{"compound": "Co diffusion along the (10-11)[1-210] symmetric tilt grain boundary in hcp Ru", "method": "PBEsol", "remark": "the same calculation in r2SCAN missed its lab check", "energy of the segregated solute minus that at its most stable site in bulk Ru [eV]": -0.44}
{"compound": "N diffusion along the coincidence interface of Ru(0001) with Ti(0001)", "system": "matched at 16:13 surface cells, rotated by 13.9°, Ti strained by 2.2% and 2.2%", "method": "r2SCAN", "remark": "this method missed its lab check; an idealized interface; the defect probably lies lower away from the interface", "energy of the segregated solute minus that at its most stable site in bulk Ru [eV]": -3.92}